Simulation summary

interstitial F in a stack of orthorhombic Hf0.5Zr0.5O2 between TiN(111) electrodes with 5.6 more O per nm², 7.9 Å from the electrode's outer plane at interface 1, in the orthorhombic Hf0.5Zr0.5O2, 6.3×10¹³ per cm² by r²SCAN (remark: one site in one model; the oxide holds a little charge at the Fermi level) -> charge state at the electrode Fermi level -1 e
wurtzite GaN with Sc on 8.33% of the cation sites, (0001) film at +2% biaxial strain, one quasi-random Ga44Sc4N48 cell by LDA (remark: not checked against measurements) -> electromechanical coupling factor kt² 5.4 %
BPSG with an atomic ratio B:P:Si = 3:2:14 (modeled as Si28B6P4O75), reaction P=O + H2O → P(OH)-OH of one molecule with one P=O bond, at one 1.45 Å bond picked as typical, with the attacked P bonded to O at 1.45, O at 1.57, O at 1.57 and O at 1.58 Å, and the double bond's O to P at 1.45 Å, the 2nd of 2 such, with the molecule beside it, before it reacts by r²SCAN+rVV10 (remark: the glass is a bond-switching model) -> distance from the attacked P to the double bond's O 1.46 Å, P···O separation of the attacked centre and the guest molecule's O 3.57 Å, d(O_molecule–H_transferred) 0.98 Å, distance from the double bond's O to the transferred H 1.89 Å
P42/nmc tetragonal ZrO2, La on 6.25% of cation sites, compensating O vacancies on 1.56% of O sites, stress-free, one quasi-random Zr30La2O63 cell by HSE (remark: the same calculation in r2SCAN+rVV10 missed its lab check; the tetragonal cell is distorted, and is tetragonal only on average) -> average clamped static dielectric constant 64.2, smallest principal static relative permittivity, strain-clamped 21.0, intermediate principal static dielectric constant (strain-clamped) 60.0, ε_max^S (static, largest principal value) 111.7
cubic TiN [Fm-3m, No. 225], isolated 2.33 nm thick (100) slab, 11 atomic layers by PBEsol on rescaled r²SCAN geometries (remark: not checked against measurements) -> excess energy with respect to bulk at 0 K 0.074 eV/atom, excess energy per unit nominal surface area at 0 K 1.47 J/m²
B3-type Al0.67Sc0.33N with Gd at 12.5% cation-site occupancy, stress-free, one quasi-random Al26Sc16Gd6N48 cell by r²SCAN+rVV10 (remark: not checked against measurements) -> total energy difference with respect to the wurtzite phase 141.7 meV per formula unit
monoclinic HfO2, In substitutional on Hf, charge -1, no free-carrier scattering, 1e20 defects/cm³, averaged over directions by HSE06 (partly with r²SCAN force constants) + T-matrix and Boltzmann transport (remark: the same calculation in r2SCAN missed its lab check on dopants that give free carriers; the host's anharmonic force constants fit less well than usual) -> lattice thermal conductivity at 300 K with defect scattering from the mass difference only 12.8 W/mK
rutile TiO2, Cu substitutional on Ti by HSE -> Cu–O nearest-neighbour bond length for charge -1 1.99 Å, off-center displacement of Cu (charge state -1) 0.00 Å, Cu–O nearest-neighbour bond length for charge -2 2.01 Å, off-center displacement of Cu (charge state -2) 0.00 Å, Cu–O nearest-neighbour bond length for charge -3 2.08 Å, off-center displacement of Cu (charge state -3) 0.00 Å
gas-phase ion-pair formation e⁻ + TiEtCl2 → TiEtCl⁺ + Cl⁻ + e⁻ by r²SCAN-D4//ωB97X-D3(BJ) (remark: not checked against measurements) -> thermochemical threshold at 0 K 8.14 eV
an interstitial N2 molecule in amorphous In-Ga-Zn oxide (In:Ga:Zn = 1:1:4), charge 0, as an N2 molecule, with N bonded to no metal, and N bonded to no metal by r²SCAN (remark: a learned potential made the glass) -> d(N–N) 1.097 Å, wavenumber of the highest harmonic normal mode of the defect in a frozen host 2349 cm^-1, average Bader charge of those N atoms -0.06 e
zinc-blende InP [F-43m], interstitial Ar by DD-RSH-CAM (remark: a lower state may be missing; this method missed its lab check) -> only thermodynamically stable charge state 0.00 e
2H-WSe2 [P63/mmc, No. 194], N substitutional on Se by r²SCAN+rVV10 with HSE06 band edges (remark: this method missed its lab check) -> (0/1-) level relative to the valence band maximum 0.28 eV, (0/1-) level's depth below the conduction band minimum 1.22 eV